First-principles data

Crystal; Space group; System; Method; Result
KZrVF7; Pnna; -; r2SCAN+U; "Pugh ratio (K/G) 1.54; speed of longitudinal sound waves 4.53 km/s; transverse speed of sound 2.67 km/s; average sound velocity 2.96 km/s; Debye temperature 365 K; minimum lattice thermal conductivity 0.94 W/mK"
CsK2SbF6; R3; -; r²SCAN; VB1–VB2 splitting 1.91 eV
HgNb2O6; C2/m; -; HSE; "theoretical smallest direct gap 4.16 eV; theoretical Eg (with SOC) 3.57 eV; theoretical direct gap Eg,dir with spin-orbit coupling included 4.12 eV"
Ti4VMn; C2/m; -; r²SCAN; atomic volume 16.1 Å³ per atom
Ba2YRuO6; Fm-3m; -; r2SCAN+SOC; "magnetic anisotropy energy density 0.10 MJ/m³; MAE 0.090 meV per magnetic atom"
Al2MoO4(TeO3)2; Pnma; -; r²SCAN; "aluminum electric field gradient (Vzz) 1.98 ×10²¹ V/m²; ηQ(Al) 0.45; magnitude of the Al quadrupole coupling constant 7.01 MHz; highest zero-field quadrupole resonance frequency of the Al nuclei 2.03 MHz; molybdenum electric field gradient (Vzz) -8.67 ×10²¹ V/m²; ηQ(Mo) 0.50"
ordered Sn0.25Ge0.75Se; Pm; -; r2SCAN+rVV10; "C44 17.6 GPa; C55 19.3 GPa; C66 38.0 GPa; C15 -0.7 GPa; C25 0.5 GPa; C35 1.5 GPa"
CsLiOsCl6; P312; -; r2SCAN+rVV10; electron effective mass 6.90 m₀
Sc5CN4; I4/m; -; r²SCAN; "scandium 3d occupation number per atom 1.5; Sc 3d-band center vs. EF (occupied states) -2.15 eV; carbon 2p occupation number per atom 3.3; C 2p-band center vs. EF (occupied states) -1.11 eV; nitrogen 2p occupation number per atom 4.2; N 2p-band center vs. EF (occupied states) -2.30 eV"
Ta2FePt9; P4/mmm; -; r²SCAN; "mean atoms-in-molecules (AIM) charge on Ta 1.86 e; mean atoms-in-molecules (AIM) charge on Fe 0.93 e; mean atoms-in-molecules (AIM) charge on Pt -0.52 e"
Sc4SiTe3; P2/c; -; r²SCAN; "C44 47.5 GPa; C55 50.6 GPa; C66 39.0 GPa; C15 -12.8 GPa; C25 9.9 GPa; C35 -1.3 GPa"
ZrIrPdAl; F-43m; Mössbauer signal from 193Ir nuclei; r²SCAN; "δ(Ir) relative to metallic Ir 1.22 mm/s; quadrupolar splitting for Ir 0.00 mm/s"
LaOs2; P63/mmc; -; r²SCAN; "Fermi-level DOS including spin-orbit effects 0.94 per eV per atom; cohesive energy with SOC 6.56 eV atom⁻¹"
Zn5Al; P4/mmm; -; r²SCAN; "intensity reflection coefficient at 450 nm 79 %; intensity reflection coefficient at 550 nm 81 %; intensity reflection coefficient at 633 nm 92 %; intensity reflection coefficient at 650 nm 93 %"
Ag2PbMnBr8; P2/m; -; r2SCAN+U+rVV10; "product of resistivity and electron mean free path along the least favourable axis 213 ×10⁻¹⁶ Ω m²; transport spin polarization Pt 36 %"
TlFe2Se2; Cmcm; -; r²SCAN; "C44 18.4 GPa; C55 20.5 GPa; C66 15.9 GPa"
Mn3B; I-4; -; r²SCAN; "boron electric field gradient (Vzz) 0.55 ×10²¹ V/m²; ηQ(B) 0.66; magnitude of the B quadrupole coupling constant 0.544 MHz; highest zero-field quadrupole resonance frequency of the B nuclei 0.291 MHz"
ScRuB4; Cmmm; -; r²SCAN; "interband ε2 at 0.5 eV 25; interband ε2 at 0.75 eV 23; interband ε2 at 1 eV 16; interband ε2 at 1.25 eV 17; interband ε2 at 1.5 eV 17; interband ε2 at 2 eV 18"
MgNiCuIn; F-43m; -; r²SCAN; "modulus of rigidity (G) 46.0 GPa; Young's modulus 121 GPa; negative ratio of transverse to axial strain 0.31; density 7.27 g/cm³; bulk modulus under hydrostatic loading 108 GPa; elastic anisotropy (universal index) 2.7"
RaSeO3; P21/m; -; r²SCAN; "avg. Bader vol. (Ra) 28.2 Å^3; avg. Bader vol. (Se) 15.4 Å^3; avg. Bader vol. (O) 16.7 Å^3"
Gd5Pb3; P63/mcm; -; r²SCAN; Pb atomic magnetic moment μ(Pb) -0.14 μ_B
ZnN4H8Cl2; C2/m; -; r2SCAN+rVV10; "dNN(N–H) 1.02 Å; dNN(Zn–N) 2.15 Å; dNN(H–Cl) 2.39 Å"
ScFeZn11; C2/m; -; r²SCAN; C46 -4.3 GPa
Sc4NiPt2; R-3m; -; r²SCAN; E_f -0.96 eV atom⁻¹